PdAu2Al6 in No. 71 by r²SCAN → EFG Vzz (Pd) -0.55 ×10²¹ V/m², Pd quadrupolar asymmetry parameter ηQ 0.21, absolute value of eQV_zz/h at the palladium nucleus 8.81 MHz, Pd NQR frequency ν_NQR (highest line) 2.62 MHz
Hf3Si in I4/mmm by r²SCAN → real part of the relative permittivity at 633 nm -0.90, ε2 at 633 nm 20
Au2PtIn in No. 123 by r²SCAN → elastic stiffness C11 182 GPa, elastic stiffness C12 161 GPa, elastic stiffness C13 145 GPa, elastic stiffness C33 175 GPa, elastic stiffness C44 8.3 GPa, elastic stiffness C66 35.9 GPa
Ag3TeS3 in No. 11 by r²SCAN → Fermi-level DOS including spin-orbit effects 0.27 per eV per atom